compound  symmetry  case  theory  result
BaCaAu4O8 (barium calcium gold oxide)  I-4, no. 82  -  the study of doping limits (r²SCAN, against HSE06's band edges)  p-type doping limit above the valence-band top -0.76 eV; n-type doping limit below the conduction-band bottom 0.15 eV
Sr27OTe26  Fm-3m, no. 225  non-spin-polarized  r²SCAN  formation energy -2.03 eV/atom
intermetallic CsCu7Sn8  P-3m1, no. 164  -  LDA  shear modulus 26 GPa; Young's modulus 69 GPa
NbRuW17S35 (niobium ruthenium tungsten sulfide)  P3m1, no. 156  -  r²SCAN+rVV10  density 7.64 g/cm³; energy above competing phases 62 meV/atom; cohesive energy 5.74 eV/atom